formula & symmetry & method & mean longitudinal optical phonon energy ħω_LO [meV] & total (electronic + ionic) dielectric constant used for polaron modeling \\
\hline
Na$_2$CdSnS$_4$ & I$\bar{4}$ & r2SCAN+rVV10 & 33 & 7.6 \\